When a free-standing (111) film of 10 cation layers cut from polar orthorhombic (Pca21) Hf0.5Zr0.5O2 (polar axis c, Hf and Zr in alternate planes, with 1 × (F⁻ added on the positive face and O replaced by F on the negative face) per 45 Å² cell) is calculated with r2SCAN+rVV10 (remark: not checked against measurements), the change from the bulk in the spacing between cation layers 7 and 8 (counted from the polarization's positive face) is 0.0 %, the change from the bulk in the spacing between cation layers 8 and 9 (counted from the polarization's positive face) is 0.1 % and the change from the bulk in the spacing between cation layers 9 and 10 (counted from the polarization's positive face) is -0.4 %.